DFT results

GaYBa<sub>2</sub>S<sub>5</sub> [P-1] | r²SCAN+rVV10 | shear modulus 25.2 GPa | Young's modulus 63.2 GPa | Poisson ratio 0.26 | density 4.20 g/cm³ | hydrostatic bulk modulus 42.7 GPa | universal anisotropy index 0.27
K<sub>2</sub>U<sub>3</sub>O<sub>14</sub>Te<sub>2</sub> [P-1] | DFT (r2SCAN) | mean electron mass 37.00 m_e
PaCuBa<sub>3</sub>S<sub>6</sub> [Cc] | r²SCAN+rVV10 | nearest neighbours (Cu–S) 2.26 Å | nearest neighbours (Pa–S) 2.57 Å | nearest neighbours (Ba–S) 3.11 Å
Ti<sub>5</sub>InS<sub>8</sub> [C2/m] | DFT (r2SCAN) | volume 18.8 Å³/atom
C<sub>11</sub>H<sub>17</sub>FN<sub>8</sub>O<sub>3</sub> [P-1] | r²SCAN+rVV10 | electrons per atom (filled shells, N 2p) 3.7 | band centre from the valence band top (filled shells, N 2p) -5.21 eV | electrons per atom (filled shells, F 2p) 5.2 | band centre from the valence band top (filled shells, F 2p) -6.78 eV
K2In2B2P4O16(OH)2 [P-1] | DFT (r2SCAN) | hole mass (at 4° from a) 4.8 m_e | hole mass (at 9° from [01−1]) 10 m_e
Li4PtRhO6 [C2] | hybrid DFT (HSE06) | sizes of the largest moments within atomic spheres (Rh) 0.58 μB | sizes of the largest moments within atomic spheres (O) 0.10 μB
Cu<sub>3</sub>AgO<sub>4</sub> [P4<sub>2</sub>/m] | hybrid DFT (HSE06) | sizes of the largest moments within atomic spheres (Cu) 0.69 μB
In<sub>5</sub>RhY<sub>3</sub> [P-62m] | DFT (r2SCAN) | nearest neighbours (Rh–In) 2.86 Å | nearest neighbours (In–In) 2.90 Å | nearest neighbours (Y–Rh) 2.93 Å
CsGd(CO3)2 [P-1] | DFT (r2SCAN) | elastic constant (C11) 79.8 GPa | elastic constant (C12) 26.3 GPa | elastic constant (C13) 40.2 GPa | elastic constant (C22) 69.6 GPa | elastic constant (C23) 42.6 GPa | elastic constant (C33) 97.3 GPa
η-Fe<sub>3</sub>Nb<sub>3</sub>N | DFT (r2SCAN) | shear modulus 116 GPa | Young's modulus 295 GPa | Poisson ratio 0.27 | density 8.16 g/cm³ | hydrostatic bulk modulus 217 GPa | universal anisotropy index 0.04
Hf6SnC [R-3] | DFT (r2SCAN) | field gradient Vzz (C) 0.63 ×10²¹ V/m² | field gradient's asymmetry (C) 0.00